First-principles data

crystal & symmetry & theory & worst-axis resistivity scaling figure of merit ρ$_{0}$ × λ [×10⁻¹⁶ Ω m²] \\
\hline
Ca$_{5}$Rh$_{2}$Zn$_{5}$ & C2/m & r²SCAN & 32.5 \\
TiNbPd4 & Pmmm & r²SCAN & 21.7 \\
Al$_{2}$Ge$_{2}$MgSr & P$\bar{3}$m1 & r²SCAN & 53.2 \\
Hf$_{2}$Ru$_{5}$Si$_{2}$Ta & P4/mbm & r²SCAN & 377 \\